DFT results

According to PBEsol, monoclinic Ca6As3P (space group Cm) has an E_form of -1.1 eV atom⁻¹.
According to SCAN, orthorhombic NbRuAl (space group Amm2) has an E_form of -0.4 eV atom⁻¹.
At the r2SCAN+SOC level, In4AlAsSb4 (space group R3m) (remark: doubtful: it includes the strain energy of another functional's geometry) shows an E_form of -0.2 eV atom⁻¹.
At the optPBE-vdW level, rhombohedral Zr3PO (space group R3) (R3 ordering, 62% unlike pairs) (remark: doubtful: it includes the strain energy of another functional's geometry) shows an E_form of -1.5 eV atom⁻¹.
According to r2SCAN, tetragonal CdHgO2 (space group I-42d) has an E_form of -0.7 eV atom⁻¹.
At the WC level, tetragonal Pb2AlBiO6 (space group I4/m) (remark: doubtful: it includes the strain energy of another functional's geometry) shows an E_form of -1.4 eV atom⁻¹.
According to r2SCAN, orthorhombic Sc4TiSe3 (space group Cmmm) (remark: not the ground state) has an E_form of -1.1 eV atom⁻¹.
At the MS0 level, tetragonal V4CrRu (space group P4/mmm) (remark: doubtful: it includes the strain energy of another functional's geometry) shows an E_form of -0.2 eV atom⁻¹.
According to optB88-vdW, TiMo3Se7Te (space group P3m1) (remark: doubtful: it includes the strain energy of another functional's geometry) has an E_form of -0.7 eV atom⁻¹.
According to r2SCAN, trigonal BaBe2ZnB2O6F2 (space group P-3) has an E_form of -3.0 eV atom⁻¹.
At the LDA level, monoclinic Mg2Sn2P3As (space group C2) shows an E_form of -0.3 eV atom⁻¹.
At the r2SCAN level, orthorhombic Zn3Hg2S4Te (space group Imm2) shows an E_form of -0.6 eV atom⁻¹.
According to LDA, orthorhombic Cs4AuH3 (space group Fmmm) (remark: doubtful: it includes the strain energy of another functional's geometry) has an E_form of -0.3 eV atom⁻¹.
At the WC level, hexagonal ScGaO3 (space group P63/mmc) (remark: doubtful: it includes the strain energy of another functional's geometry) shows an E_form of -2.5 eV atom⁻¹.
At the r2SCAN level, monoclinic Cu2HgGeSeTe3 (space group Cm) (remark: doubtful: it includes the strain energy of another functional's geometry) shows an E_form of -0.2 eV atom⁻¹.
At the revTPSS level, MgCoSn2 (space group Cmcm) (remark: doubtful: it includes the strain energy of another functional's geometry) shows an E_form of -0.2 eV atom⁻¹.
According to SCAN, orthorhombic Fe3Ni (space group Cmmm) (remark: doubtful: it includes the strain energy of another functional's geometry) has an E_form of 0.0 eV atom⁻¹.
At the PBEsol level, cubic Ni2AuIn (space group Pm-3m) shows an E_form of -0.1 eV atom⁻¹.
According to r2SCAN, hexagonal CsGdO2 (space group P63/mmc) has an E_form of -2.8 eV atom⁻¹.
At the PET-OMat-S (machine-learned potential) level, Nb2Mn (space group I4/mmm) shows an E_form of -0.1 eV atom⁻¹.
At the WC level, orthorhombic Sc2InGaN4 (space group Ima2) (remark: doubtful: it includes the strain energy of another functional's geometry) shows an E_form of -1.2 eV atom⁻¹.
According to WC, orthorhombic V2MoO8 (space group Cmm2) (remark: doubtful: it includes the strain energy of another functional's geometry) has an E_form of -2.2 eV atom⁻¹.
At the LDA level, Pb3ZnSSe3 (space group Cm) (remark: doubtful: it includes the strain energy of another functional's geometry) shows an E_form of -0.5 eV atom⁻¹.
At the PBEsol level, tetragonal SiTa (space group I-4m2) shows an E_form of 0.1 eV atom⁻¹.